Crystal	System	Method	Remark	Result
reaction SiH₂Cl₂* → SiH₂Cl* + Cl* on Si-terminated Mo₃Si(110) precovered with 3.7 PF₃ per nm²	periodic surface cell of 1.35 square nanometres	harmonic transition-state theory on RPBE//rev-vdW-DF2	the layer rearranges into a higher form than its reference, and a lower one may exist	log10 of the backward rate constant in s⁻¹ (300 °C, per site at unit coverages) 3.8; log10 of the reaction probability per collision from the gas (300 °C, if the layer doesn't block it) -16.9
OH* decomposition into H* + O* on aluminum/rhodium-terminated RhAl(110) with 8.9 O per nm² already adsorbed	periodic surface cell of 1.01 square nanometres	harmonic transition-state theory on RPBE//rev-vdW-DF2	the surface itself rearranges; the layer rearranges into a higher form than its reference, and a lower one may exist; the barrier may be too high, as the path starts above the reactants' lowest state; may include a further rebuilding of the surface	log10 of the backward rate constant in s⁻¹ (300 °C, per site at unit coverages) 4.9